With DFT (r2SCAN), we obtain for the (11-20) face of ZnIn4P4S [#160] (8.2 Å film) a surface energy of 0.64 J/m².
Calculations on the (11-20) surface of HfZr3Sb2P2 [P3m1] (3.8 Å film) with PET-OMat-S (machine-learned potential) (remark: doubtful) yield a surface energy of 1.08 J/m².
Calculations on the (100) face of CoPt2Cu4 [#71] (5.3 Å film) with EAM (force field) yield a surface energy of 2.42 J/m².
Calculations on the (100) face of RhPt2B [#59] (5.6 Å film) with SevenNet-l3i5 (machine-learned potential) (remark: doubtful: the cells may differ in a second way, such as a distortion that only some of them made, so their differences needn't come from the stated change) yield a surface energy of 1.49 J/m².
Calculations on the (110) face of NbMnRuIr [#216] (8.7 Å film) with TM (remark: doubtful: it includes the strain energy of another functional's geometry) yield a surface energy of 2.77 J/m².
Calculations on the (0001) face of cobalt sesquiselenide [#167] (10.3 Å film) with hybrid DFT (HSE06) (remark: doubtful: it includes the strain energy of another functional's geometry) yield a surface energy of 1.13 J/m².
Calculations on the (11-20) face of Nb2SC MAX phase [#194] (8.2 Å film) with PET-OMat-S (machine-learned potential) yield a surface energy of 1.88 J/m².
With DFT (r2SCAN), we obtain for the (001) surface of Sc2Se3 [Fddd] (11.4 Å film) a surface energy of 0.48 J/m².
Calculations on the (100) face of Nb5GaSn2 [#15] (10.6 Å film) with hybrid DFT (HSE06) (remark: doubtful: it includes the strain energy of another functional's geometry) yield a surface energy of 2.15 J/m².
Calculations on the (110) surface of Au6CuIn2 [P42/mnm] (12.5 Å film) with BEEF-vdW (remark: doubtful: it includes the strain energy of another functional's geometry) yield a surface energy of 0.70 J/m².
With PET-MAD-S 1.6 (machine-learned potential), we obtain for the (101) surface of Sr3Ca4 [I4/mmm] (9.0 Å film) a surface energy of 0.48 J/m².
With MEAM (force field), we obtain for the (110) face of Pt3Cu [#123] (9.7 Å film) a surface energy of 2.11 J/m².
Calculations on the (100) face of Cd4FeOSe4 [#82] (9.1 Å film) with hybrid DFT (HSE06) (remark: doubtful: it includes the strain energy of another functional's geometry) yield a surface energy of 0.59 J/m².
With DFT (r2SCAN), we obtain for the (110) face of Ca4YIn5 [#123] (5.4 Å film) a surface energy of 0.76 J/m².
Calculations on the (100) face of Pd7CuAs2 [#139] (4.0 Å film) with DFT (r2SCAN) yield a surface energy of 1.22 J/m².
Calculations on the (001) surface of V2WSi6 [C222] (19.1 Å film) with hybrid DFT (HSE06) (remark: doubtful: it includes the strain energy of another functional's geometry) yield a surface energy of 2.39 J/m².
With DFT (PBEsol), we obtain for the (010) face of Zr3Ti2TaN6 [#12] (9.4 Å film) a surface energy of 2.64 J/m².
With DFT (PBEsol), we obtain for the (001) face of La4RhIn [#15] (5.6 Å film) a surface energy of 0.89 J/m².
Calculations on the (101) surface of Fe4Rh5Zn [P4/mmm] (11.6 Å film) with HISS (remark: doubtful: it includes the strain energy of another functional's geometry) yield a surface energy of 2.26 J/m².
With DFT (PBEsol), we obtain for the (100) face of Ga4Al2AsSb5 [#5] (6.4 Å film) a surface energy of 0.64 J/m².
Calculations on the (110) face of BSi2P [#122] (8.8 Å film) with DFT (r2SCAN) yield a surface energy of 1.92 J/m².
Calculations on the (11-20) surface of Rb4BeP2 [R-3m] (14.4 Å film) with hybrid DFT (HSE06) yield a surface energy of 0.29 J/m².
With r2SCAN+SOC, we obtain for the (010) face of SrAu3Sn3 [#59] (11.2 Å film) (remark: doubtful: it includes the strain energy of another functional's geometry) a surface energy of 0.74 J/m².
Calculations on the (100) face of Pt4CuGa [#12] (11.0 Å film) with vdW-DF2 (remark: doubtful: it includes the strain energy of another functional's geometry) yield a surface energy of 1.18 J/m².
With PET-OMAD-S (machine-learned potential), we obtain for the (100) face of Ga8Al3 [#12] (8.5 Å film) (remark: doubtful: the cells may differ in a second way, such as a distortion that only some of them made, so their differences needn't come from the stated change) a surface energy of 0.60 J/m².
With r2SCAN+D4, we obtain for the (0001) face of bismuth trisulfide [#167] (9.3 Å film) a surface energy of 0.44 J/m².
Calculations on the (110) surface of Fe3Pt2Ni [P4/mmm] (5.6 Å film) with HISS (remark: doubtful: it includes the strain energy of another functional's geometry) yield a surface energy of 1.79 J/m².
Calculations on the (100) face of BaBi5 [#71] (5.1 Å film) with WC (remark: doubtful: it includes the strain energy of another functional's geometry) yield a surface energy of 0.31 J/m².
With DFT (r2SCAN), we obtain for the (100) face of TiPt7 [#139] (5.8 Å film) a surface energy of 2.26 J/m².
Calculations on the (11-20) face of RhCo2Ni [#156] (3.8 Å film) with SevenNet-0 (machine-learned potential) yield a surface energy of 2.22 J/m².
With DFT (PBEsol), we obtain for the (101) surface of CaSc4Ga5 [P4/mmm] (9.9 Å film) a surface energy of 1.43 J/m².
With vdW-DF-C09, we obtain for the (0001) face of Cr3N2 [#167] (4.7 Å film) (remark: doubtful: it includes the strain energy of another functional's geometry) a surface energy of 2.53 J/m².